First-principles data

Crystal & Case & Method & Remark & Result \\
\hline
bare WC(0001), ending in W & ordered monolayer of the phosphonic acid C12H27O3P (R-PO(OH)2 → RPO3H* + ½ H2, R = dodecyl), packing density 3.42 molecules/nm², 1 per supercell & r2SCAN+rVV10 on rev-vdW-DF2 geometries & not checked against measurements & reaction energy per molecule (from the uncoated surface and the gas, negative if favourable) -3.56 eV; work function of the uncoated surface 5.14 eV \\
the reaction Cu(hfac)2(g) + 3 Al(C2H5)3(g) → CuAl(s) + 2 Al(C2H5)2(hfac)(g) + 5 C2H4(g) + 5/2 H2(g) & hfac: hexafluoroacetylacetonate & RPBE//rev-vdW-DF2 & this method missed its lab check, putting depositions too far uphill & electronic reaction energy -0.86 eV; reaction free energy with each gas at 1 bar (200 °C) -4.69 eV; reaction free energy with each gas at 1 bar (300 °C) -5.35 eV; reaction free energy with each gas at 1 bar (400 °C) -6.01 eV \\
wurtzite AlN with Zr on 6.25% of the cation sites and compensating vacancies on 2.08% of the cation sites & (0001) film at -1% biaxial strain, one quasi-random Al44Zr3N48 cell, uniform polarization reversal through the layered hexagonal structure & r2SCAN+rVV10 & this method missed its lab check; real films switch at far lower fields & intrinsic coercive field from the path's steepest slope (forward) 34.5 MV/cm; intrinsic coercive field from the path's steepest slope (backward) 34.7 MV/cm \\
V_O–Cl complex near the a-HfO₂/1L-MoS₂ interface & a-HfO₂ side of interface 1, d = 1.1 Å & HISS & one site in one model; shallow levels aren't counted & stable charge across the gap of monolayer MoS2 1 e \\
the reaction MoF6* → MoF5* + F* on Si-terminated Mo3Si(110) precovered with 5.2 I per nm² & 1.35 nm² cell & RPBE//rev-vdW-DF2 & it binds differently on the clean surface & energy of the transition state less that on the clean surface, both relative to the gas 0.01 eV \\
Si(100)-(2×1) with every dimer capped by one OH and one H, the OH groups aligned on one side of the row & Cl atom (in Cl2Si; bonded to Si; one of 2 alike) of reacted SiCl2 (turned into Cl2HOSi (with OH from the slab, on Si)), surface coverage 0.85 nm⁻² & PBEsol ΔSCF on r2SCAN+rVV10 geometries & not checked against measurements; the surface is metastable, as it has a lower form; other products may be lower & core-level Cl 2p3/2 binding-energy shift (relative to Cl bonded to Si in gaseous SiCl2) -2.05 eV \\
first transition state in the aqueous cleavage of the Ti-N bond of Ti(OH)3-NHTi(OH)3 (a cluster model of the oxidised surface of a nitride of Ti) by NH2OH (by its O) & 3 further explicit waters, etchant at 1 mol/L, a path on which the metal first binds the new group; at this point: Ti-O forms and H transfer & ωB97M-V/SMD//B3LYP-D4 & - & Ti-N Wiberg bond order (bond to the leaving group) 0.39; intrinsic atomic orbital charge on the central Ti 1.36 e; intrinsic atomic orbital charge on the leaving N -0.95 e; Ti-O Wiberg bond order (forming bond) 0.12 \\
Si₂N₂O (amorphous, surface groups per nm²: 1.7 NH₂, 3.4 OH, 3.4 NH) & etch step (*N)(*O)2Si(NH2) + HF(g) + NH3(g) → (*N)(*O)SiF(NH2) + *OH + NH3(g) (HF breaking the Si-O back bond, with NH3 as the proton's relay), fourfold-coordinated Si, initially 1.63/1.64 Å from its O neighbors and 1.71/1.72 Å from its N neighbors, 1.63 Å bond dissociates, 1.18 nm² simulation cell & HSE06-D3(BJ)//r2SCAN+rVV10 & not checked against measurements; its edge-sharing tetrahedra may be unusually reactive; one patch of a glass that a learned potential made; one site of one small amorphous model; the surface is metastable, as it has a lower form & reaction energy (from the separated reactants to the separated products) -0.22 eV; reaction energy (from the separated reactants to the adsorbed products, before desorption) -1.08 eV \\